Computed values

bixbyite diindium trioxide (Ia-3), Ag(In) center, charge +1, spin 1/2, on the In site with 6 O at a mean 2.18 Å, about Ci symmetry, nucleus: Ag with 6 O at 2.04 to 2.24 Å, part of the defect and with the most spin by hybrid DFT (HSE06) → atomic spin population (Voronoi partitioning) 0.293 electrons, spin-up minus spin-down s occupation in the atom's PAW sphere -0.004 electrons, p-projected spin magnetization within the atom's PAW sphere -0.006 electrons, d-projected spin magnetization within the atom's PAW sphere 0.314 electrons
wurtzite GaN (P63mc), As on N's site next to interstitial F, charge 0, spin 1/2, about Cs symmetry, nucleus: F with 3 Ga at 2.04 to 2.15 Å and 1 As at 2.15 Å, part of the defect, 2.15 Å from the atom with the most spin by r²SCAN on HSE06 geometries (remark: this charge is never the stable one) → atomic spin population (Voronoi partitioning) 0.124 electrons
gallium monophosphide (GaP), Va(Ga)-Si(Ga) pair, charge 0, spin 1, about Cs symmetry, nucleus: P with 4 Ga at 2.36 to 2.38 Å, 3.84 Å from the atom with the most spin, mean of 2 alike by hybrid DFT (HSE06) → atomic spin population (Voronoi partitioning) 0.043 electrons, spin-up minus spin-down s occupation in the atom's PAW sphere 0.002 electrons, p-projected spin magnetization within the atom's PAW sphere 0.026 electrons
gallium monoarsenide (GaAs), Va(Ga)-Te(As) pair, charge 0, spin 1, about C3v symmetry, nucleus: Ga with 4 As at 2.45 to 2.48 Å, 2.46 Å from the atom with the most spin, mean of 6 alike by DD-PBE0 on HSE06 geometries (remark: the ground state is unsure; probably depends on the cell's size) → atomic spin population (Voronoi partitioning) 0.023 electrons
β-trisilicon tetranitride, Ir(Si) center, charge -2, spin 1/2, about C1 symmetry, nucleus: Si with 4 N at 1.63 to 1.77 Å, 3.04 Å from the atom with the most spin by r²SCAN on HSE06 geometries (remark: the ground state is unsure) → atomic spin population (Voronoi partitioning) 0.004 electrons
monoclinic zirconium(IV) oxide, Ta(Zr)-Si(Zr) pair, charge 0, spin 1/2, about C1 symmetry, nucleus: Si with 3 O at 1.66 to 1.69 Å, part of the defect and with the most spin by DD-PBE0 on HSE06 geometries (remark: this charge is never the stable one) → atomic spin population (Voronoi partitioning) 0.605 electrons
diamond cubic Si (Fd-3m), Au on Si's site next to Se on Si's site, charge 0, spin 1/2, about Cs symmetry, nucleus: Si with 4 Si at 2.32 to 2.36 Å, 3.84 Å from the atom with the most spin, mean of 2 alike by r²SCAN on HSE06 geometries (remark: sensitive to the k-mesh) → atomic spin population (Voronoi partitioning) 0.020 electrons
hexagonal lanthanum sesquioxide (P-3m1), Va(La)-Hf(La) pair, charge -3, spin 1/2, about C1 symmetry, nucleus: La with 7 O at 2.32 to 2.76 Å, 3.86 Å from the atom with the most spin by PBEsol on HSE06 geometries (remark: not fully relaxed; probably depends on the cell's size) → atomic spin population (Voronoi partitioning) 0.008 electrons